Simulation summary

## acetic acid adsorbed on clean W(110), non-dissociative adsorption, θ = 0.88 nm⁻²
r2SCAN+rVV10 results
remark: at best metastable, as a reacted form is lower in r2SCAN+rVV10
minimum O-W distance between adsorbate O and surface W: 2.10 Å
minimum C-W distance between adsorbate C and surface W: 2.20 Å
largest-magnitude change in C-O bond length on adsorption (signed): 0.248 Å
largest-magnitude change in C-H bond length on adsorption (signed): 0.008 Å
largest-magnitude change in O-H bond length on adsorption (signed): 0.005 Å